Simulation summary

MACE-MPA-0 (machine-learned potential) predicts that LiCo<sub>2</sub>Si [Fm-3m, #225] (fixed MnCo<sub>2</sub>Si cell) (remark: without LO-TO splitting) has a maximum zone-center phonon frequency (no LO-TO splitting) of 397 1/cm.
r²SCAN gives MoP<sub>2</sub> [C2/m, #12] ((001) in-plane biaxial strain of +3%, no out-of-plane cell relaxation) (remark: without LO-TO splitting) a maximum zone-center phonon frequency (no LO-TO splitting) of 412 1/cm.
GGA-PBEsol predicts that NiAgSn<sub>8</sub> [C222, #21] (remark: without LO-TO splitting) has a maximum zone-center phonon frequency (no LO-TO splitting) of 176 1/cm.
r²SCAN predicts that LaAsS2 [Cm] (remark: without LO-TO splitting) has a maximum zone-center phonon frequency (no LO-TO splitting) of 363 1/cm.